DFT results

Crystal; Space group; Case; Method; Remark; Result
baddeleyite (ZrO2); -; hydrogen in an interstitial position (H_i), in the lowest form on its migration path; HSE06; not checked against measurements; "minimum principal component of the elastic dipole tensor, charge state -1, Fermi level at the valence band maximum (positive for expansion) -2.4 eV; intermediate principal value of the elastic dipole tensor (positive = expansive) for charge state -1, Fermi level at the VBM 2.6 eV; largest elastic dipole eigenvalue at charge -1, Fermi energy at the valence-band maximum (positive if the lattice expands) 8.3 eV"
B4 ZnO; -; vacancy–copper complex (VO–CuZn), in its lowest form at each charge; DD-r²SCAN; not checked against measurements; "minimum principal component of the elastic dipole tensor, charge state -1, Fermi level at the valence band maximum (positive for expansion) -12.7 eV; intermediate principal value of the elastic dipole tensor (positive = expansive) for charge state -1, Fermi level at the VBM -11.3 eV; largest elastic dipole eigenvalue at charge -1, Fermi energy at the valence-band maximum (positive if the lattice expands) -9.4 eV"
sapphire (Al2O3); -; substitutional silicon impurity at the aluminum site (SiAl), in its lowest form at each charge; r2SCAN; not checked against measurements; "minimum principal component of the elastic dipole tensor, charge state -1, Fermi level at the valence band maximum (positive for expansion) 5.3 eV; intermediate principal value of the elastic dipole tensor (positive = expansive) for charge state -1, Fermi level at the VBM 20.0 eV; largest elastic dipole eigenvalue at charge -1, Fermi energy at the valence-band maximum (positive if the lattice expands) 20.0 eV"
3C-SiC; -; hydrogen–boron complex (H_i–B_C), in its lowest form at each charge; DD-r²SCAN; not checked against measurements; "lowest eigenvalue of the elastic dipole tensor in charge state 0 (positive for lattice expansion) 6.4 eV; second-largest principal component of the elastic dipole tensor for charge state 0 (positive if the defect expands the lattice) 9.5 eV; maximum eigenvalue of the elastic dipole tensor Pij for q = 0 (positive = expansive) 11.9 eV"
diamond (C); -; substitutional rhodium (RhC), in its lowest form at each charge; HSE06; the spin is unsure; "minimum principal component of the elastic dipole tensor, charge state -1, Fermi level at the valence band maximum (positive for expansion) 25.4 eV; intermediate principal value of the elastic dipole tensor (positive = expansive) for charge state -1, Fermi level at the VBM 26.1 eV; largest elastic dipole eigenvalue at charge -1, Fermi energy at the valence-band maximum (positive if the lattice expands) 59.7 eV"
beta-Si3N4; -; substitutional iridium impurity at the silicon site (IrSi), in its lowest form at each charge; HSE06; not checked against measurements; "minimum principal component of the elastic dipole tensor, charge state +1, Fermi level at the valence band maximum (positive for expansion) 2.5 eV; intermediate principal value of the elastic dipole tensor (positive = expansive) for charge state +1, Fermi level at the VBM 12.4 eV; largest elastic dipole eigenvalue at charge +1, Fermi energy at the valence-band maximum (positive if the lattice expands) 12.6 eV"
wurtzite AlN; -; substitutional arsenic impurity at the nitrogen site (AsN), in its lowest form at each charge; DD-r²SCAN; not checked against measurements; "lowest eigenvalue of the elastic dipole tensor in charge state 0 (positive for lattice expansion) 23.2 eV; second-largest principal component of the elastic dipole tensor for charge state 0 (positive if the defect expands the lattice) 24.7 eV; maximum eigenvalue of the elastic dipole tensor Pij for q = 0 (positive = expansive) 24.7 eV"
InGaZnO4; P2/m, no. 10; tin–lithium complex (SnIn–LiZn), with its cations ordered, in its lowest form at each charge; HSE06; not checked against measurements; "lowest eigenvalue of the elastic dipole tensor in charge state 0 (positive for lattice expansion) -5.4 eV; second-largest principal component of the elastic dipole tensor for charge state 0 (positive if the defect expands the lattice) -4.9 eV; maximum eigenvalue of the elastic dipole tensor Pij for q = 0 (positive = expansive) -3.7 eV"
zinc-blende AlAs; F-43m, no. 216; hydrogen in an interstitial position (H_i), in its lowest form at each charge; r2SCAN; not checked against measurements; "minimum principal component of the elastic dipole tensor, charge state +1, Fermi level at the valence band maximum (positive for expansion) 3.9 eV; intermediate principal value of the elastic dipole tensor (positive = expansive) for charge state +1, Fermi level at the VBM 3.9 eV; largest elastic dipole eigenvalue at charge +1, Fermi energy at the valence-band maximum (positive if the lattice expands) 7.2 eV"
bixbyite Y2O3; -; substitutional chlorine impurity at the oxygen site (ClO), in its lowest form at each charge; HSE06; "the supercell may bias an open shell's anisotropy; not checked against measurements"; "lowest eigenvalue of the elastic dipole tensor in charge state 0 (positive for lattice expansion) 8.2 eV; second-largest principal component of the elastic dipole tensor for charge state 0 (positive if the defect expands the lattice) 11.5 eV; maximum eigenvalue of the elastic dipole tensor Pij for q = 0 (positive = expansive) 19.4 eV"
C11b MoSi2; -; substitutional nitrogen impurity at the silicon site (NSi); PBEsol; not checked against measurements; "P_min, lowest principal value of the elastic dipole tensor Pij (P > 0 for expansion) -9.9 eV; second-largest principal component of the elastic dipole tensor (positive if the defect expands the lattice) -9.9 eV; elastic dipole tensor, max. principal value (> 0 for expansion) 11.7 eV"
HfO2; Pca21, no. 29; oxygen divacancy (VO–VO), in its lowest form at each charge; HSE06; "the pair may not be bound; not checked against measurements"; "minimum principal component of the elastic dipole tensor, charge state +2, Fermi level at the valence band maximum (positive for expansion) -3.3 eV; intermediate principal value of the elastic dipole tensor (positive = expansive) for charge state +2, Fermi level at the VBM -1.0 eV; largest elastic dipole eigenvalue at charge +2, Fermi energy at the valence-band maximum (positive if the lattice expands) 1.9 eV"
alpha-quartz SiO2; P3221, no. 154; substitutional technetium impurity at the silicon site (TcSi), in its lowest form at each charge; DD-r²SCAN; "the spin is unsure; the supercell may bias an open shell's anisotropy; not checked against measurements"; "lowest eigenvalue of the elastic dipole tensor in charge state 0 (positive for lattice expansion) 0.7 eV; second-largest principal component of the elastic dipole tensor for charge state 0 (positive if the defect expands the lattice) 2.2 eV; maximum eigenvalue of the elastic dipole tensor Pij for q = 0 (positive = expansive) 5.3 eV"
diamond cubic Si; -; nitrogen–germanium complex (NSi–GeSi), in its lowest form at each charge; DD-r²SCAN; -; "lowest eigenvalue of the elastic dipole tensor in charge state 0 (positive for lattice expansion) -16.0 eV; second-largest principal component of the elastic dipole tensor for charge state 0 (positive if the defect expands the lattice) -16.0 eV; maximum eigenvalue of the elastic dipole tensor Pij for q = 0 (positive = expansive) 0.2 eV"
B1 MgO; -; substitutional zinc impurity at the magnesium site (ZnMg), in its lowest form at each charge; HSE06; "the supercell may bias an open shell's anisotropy; not checked against measurements"; "minimum principal component of the elastic dipole tensor, charge state +1, Fermi level at the valence band maximum (positive for expansion) 0.3 eV; intermediate principal value of the elastic dipole tensor (positive = expansive) for charge state +1, Fermi level at the VBM 0.3 eV; largest elastic dipole eigenvalue at charge +1, Fermi energy at the valence-band maximum (positive if the lattice expands) 3.2 eV"
zinc-blende Si0.5Ge0.5; -; antimony–phosphorus complex (SbSi–PGe), an ordered alloy, in its lowest form at each charge; r2SCAN; not checked against measurements; "minimum principal component of the elastic dipole tensor, charge state +1, Fermi level at the valence band maximum (positive for expansion) 2.8 eV; intermediate principal value of the elastic dipole tensor (positive = expansive) for charge state +1, Fermi level at the VBM 2.8 eV; largest elastic dipole eigenvalue at charge +1, Fermi energy at the valence-band maximum (positive if the lattice expands) 11.2 eV"
ordered Hf0.5Zr0.5O2; Pc, no. 7; hydrogen–hydrogen complex (H_i–H_i), an ordered alloy, in its lowest form at each charge; HSE06; not checked against measurements; "lowest eigenvalue of the elastic dipole tensor in charge state 0 (positive for lattice expansion) 5.8 eV; second-largest principal component of the elastic dipole tensor for charge state 0 (positive if the defect expands the lattice) 6.4 eV; maximum eigenvalue of the elastic dipole tensor Pij for q = 0 (positive = expansive) 8.8 eV"
bixbyite In2O3; Ia-3, no. 206; germanium in an interstitial position (Ge_i), in the lowest form on its migration path; PBEsol; "depends on the cell's size; a rival form or path lies close; not checked against measurements"; "minimum principal component of the elastic dipole tensor, charge state +4, Fermi level at the valence band maximum (positive for expansion) 26.0 eV; intermediate principal value of the elastic dipole tensor (positive = expansive) for charge state +4, Fermi level at the VBM 29.1 eV; largest elastic dipole eigenvalue at charge +4, Fermi energy at the valence-band maximum (positive if the lattice expands) 33.3 eV"
C54-TiSi2; -; vacancy–gold complex (VTi–AuTi), in the lowest form on its migration path; r2SCAN; "a rival form or path lies close; not checked against measurements"; "P_min, lowest principal value of the elastic dipole tensor Pij (P > 0 for expansion) -5.9 eV; second-largest principal component of the elastic dipole tensor (positive if the defect expands the lattice) -0.5 eV; elastic dipole tensor, max. principal value (> 0 for expansion) 5.3 eV"
hexagonal La2O3; P-3m1; interstitial F, in the lowest form on its migration path; HSE06; not checked against measurements; "minimum principal component of the elastic dipole tensor, charge state -1, Fermi level at the valence band maximum (positive for expansion) 1.8 eV; intermediate principal value of the elastic dipole tensor (positive = expansive) for charge state -1, Fermi level at the VBM 6.8 eV; largest elastic dipole eigenvalue at charge -1, Fermi energy at the valence-band maximum (positive if the lattice expands) 6.8 eV"
β-Ga2O3; C2/m, no. 12; argon in an interstitial position (Ar_i), in the lowest form on its migration path; PBEsol; not checked against measurements; "lowest eigenvalue of the elastic dipole tensor in charge state 0 (positive for lattice expansion) 12.7 eV; second-largest principal component of the elastic dipole tensor for charge state 0 (positive if the defect expands the lattice) 19.5 eV; maximum eigenvalue of the elastic dipole tensor Pij for q = 0 (positive = expansive) 23.4 eV"
bcc Ta; -; oxygen in an interstitial position (O_i), in the lowest form on its migration path; PBEsol; this method missed its lab check; "P_min, lowest principal value of the elastic dipole tensor Pij (P > 0 for expansion) 5.6 eV; second-largest principal component of the elastic dipole tensor (positive if the defect expands the lattice) 5.6 eV; elastic dipole tensor, max. principal value (> 0 for expansion) 14.3 eV"
wurtzite GaN; -; substitutional antimony impurity at the nitrogen site (SbN), in its lowest form at each charge; r2SCAN; not checked against measurements; "minimum principal component of the elastic dipole tensor, charge state +1, Fermi level at the valence band maximum (positive for expansion) 25.3 eV; intermediate principal value of the elastic dipole tensor (positive = expansive) for charge state +1, Fermi level at the VBM 30.8 eV; largest elastic dipole eigenvalue at charge +1, Fermi energy at the valence-band maximum (positive if the lattice expands) 32.0 eV"
theta-CuAl2; I4/mcm; Re on Al's site; PBEsol; not checked against measurements; "P_min, lowest principal value of the elastic dipole tensor Pij (P > 0 for expansion) -7.3 eV; second-largest principal component of the elastic dipole tensor (positive if the defect expands the lattice) -3.1 eV; elastic dipole tensor, max. principal value (> 0 for expansion) -0.7 eV"
rutile GeO2; P42/mnm; interstitial As, in the lowest form on its migration path; HSE06; "a rival form or path lies close; not checked against measurements"; "minimum principal component of the elastic dipole tensor, charge state +3, Fermi level at the valence band maximum (positive for expansion) 29.2 eV; intermediate principal value of the elastic dipole tensor (positive = expansive) for charge state +3, Fermi level at the VBM 40.7 eV; largest elastic dipole eigenvalue at charge +3, Fermi energy at the valence-band maximum (positive if the lattice expands) 42.8 eV"